Computed values

| crystal | space group | theory | remark | result |
|---|---|---|---|---|
| ClHILa | No. 186 | r²SCAN+rVV10 | - | highest lattice vibrational frequency 1081 1/cm; frequency of the highest longitudinal optical (LO) mode at the Γ point 1081 1/cm; centroid of the phonon DOS 323 1/cm; TD derived from the average phonon frequency 621 K; max. phononic bandgap width 500 1/cm; ZPE 60.2 meV per atom |
| BaPd | No. 63 | DFT-r2SCAN | may be too low, without LO-TO splitting | highest lattice vibrational frequency 121 1/cm |
| As3MnSr3 | No. 62 | r²SCAN+rVV10 | - | highest lattice vibrational frequency 218 1/cm; centroid of the phonon DOS 127 1/cm; TD derived from the average phonon frequency 243 K; max. phononic bandgap width 11 1/cm; ZPE 23.5 meV per atom; isochoric specific heat capacity (298 K) 0.311 J g⁻¹ K⁻¹ |
| CdInSSb | No. 160 | r²SCAN+rVV10 | may be too low, without LO-TO splitting | highest lattice vibrational frequency 303 1/cm |
| O6TeTiZn | No. 163 | DFT-r2SCAN | - | highest lattice vibrational frequency 742 1/cm; frequency of the highest longitudinal optical (LO) mode at the Γ point 742 1/cm; centroid of the phonon DOS 388 1/cm; TD derived from the average phonon frequency 744 K; max. phononic bandgap width 15 1/cm; ZPE 72.1 meV per atom |
| FeO6PtSb | No. 163 | r²SCAN+U | - | highest lattice vibrational frequency 695 1/cm; centroid of the phonon DOS 398 1/cm; TD derived from the average phonon frequency 763 K; max. phononic bandgap width 80 1/cm; ZPE 74.0 meV per atom; isochoric specific heat capacity (298 K) 0.347 J g⁻¹ K⁻¹ |
| Ag2Zn3F8 | C2/m | DFT-r2SCAN | - | highest lattice vibrational frequency 456 1/cm; frequency of the highest longitudinal optical (LO) mode at the Γ point 455 1/cm; centroid of the phonon DOS 220 1/cm; TD derived from the average phonon frequency 421 K; max. phononic bandgap width 0 1/cm; ZPE 40.8 meV per atom |
| BaGeSe2 | No. 26 | r²SCAN+rVV10 | - | highest lattice vibrational frequency 271 1/cm; frequency of the highest longitudinal optical (LO) mode at the Γ point 271 1/cm; centroid of the phonon DOS 119 1/cm; TD derived from the average phonon frequency 228 K; max. phononic bandgap width 55 1/cm; ZPE 22.1 meV per atom |
| Cs4MnSe4 | No. 68 | r²SCAN+rVV10 | may be too low, without LO-TO splitting | highest lattice vibrational frequency 314 1/cm |
| Ag2LiO4V | No. 82 | DFT-r2SCAN | - | highest lattice vibrational frequency 857 1/cm; frequency of the highest longitudinal optical (LO) mode at the Γ point 857 1/cm; centroid of the phonon DOS 325 1/cm; TD derived from the average phonon frequency 623 K; max. phononic bandgap width 260 1/cm; ZPE 60.4 meV per atom |
| Bi2OSr4 | No. 107 | r²SCAN+rVV10 | - | highest lattice vibrational frequency 384 1/cm; frequency of the highest longitudinal optical (LO) mode at the Γ point 325 1/cm; centroid of the phonon DOS 121 1/cm; TD derived from the average phonon frequency 233 K; max. phononic bandgap width 33 1/cm; ZPE 22.5 meV per atom |
| PtS2 | No. 186 | r²SCAN+rVV10 | - | highest lattice vibrational frequency 357 1/cm; centroid of the phonon DOS 253 1/cm; TD derived from the average phonon frequency 486 K; max. phononic bandgap width 79 1/cm; ZPE 47.1 meV per atom; isochoric specific heat capacity (298 K) 0.252 J g⁻¹ K⁻¹ |